{"compound": "CsBa4Nb5WO20", "space_group": "Pmmm", "method": "r2SCAN", "⟨γ⟩_Wulff [J m-2]": 0.36, "Wulff area ratio A_{hkl}/A_total for the dominant form [%]": 69, "flatness of the equilibrium crystal habit": 4.12, "particle elongation (Gibbs–Wulff construction)": 1.06, "particle sphericity from the Wulff construction": 0.65, "nanoparticle formation energy (size 5 nm) [eV atom⁻¹]": -2.911}
{"compound": "Li7NbO6", "space_group": "R3", "method": "HSE06", "theoretical smallest direct gap [eV]": 5.61, "theoretical Eg^SOC [eV]": 5.36}
{"compound": "SrSO4", "space_group": "Cmcm", "method": "r2SCAN+U, scaled to measurement", "Mn²⁺ luminescence energy from r2SCAN+U [eV]": 2.53}
{"compound": "BaSiO3", "space_group": "Pnma", "method": "r2SCAN", "atomic volume [Å³ per atom]": 14.8}
{"compound": "(001)-oriented Mo6ZnGa5C3 surface", "space_group": "Cmc21", "system": "slab: large", "method": "RPBE", "RPBE-calculated fluorine adsorption energy ΔE_F* [eV]": -1.18}
{"compound": "double perovskite La2MgPtO6", "method": "r2SCAN", "density [g cm⁻³]": 7.91, "E_compound − E_competing phases [meV per atom]": -61, "cohesive energy (E_coh) [eV atom⁻¹]": 5.97}
{"compound": "(210)-oriented TaV2O6 surface", "space_group": "P42/mnm", "method": "r2SCAN", "surface energy [J m-2]": 1.09}
{"compound": "Ir2(SO4)3", "space_group": "P21/c", "system": "(100) surface", "method": "r2SCAN", "surface energy [J m-2]": 0.96}
{"compound": "Ni2Pt", "space_group": "P21/m", "method": "r2SCAN", "magnetic moment per atom [μB/atom]": 0.67}
{"compound": "CoTe3", "space_group": "R-3", "method": "r2SCAN", "modulus of rigidity (G) [GPa]": 31, "Young's modulus of elasticity [GPa]": 79}
{"compound": "(101)-oriented Al3GeP2 surface", "space_group": "I-4m2", "method": "r2SCAN", "surface energy [J m-2]": 0.86}
{"compound": "Ba24(BO3)8P7F", "space_group": "Cm", "method": "r2SCAN", "formation energy per atom [eV atom⁻¹]": -2.53}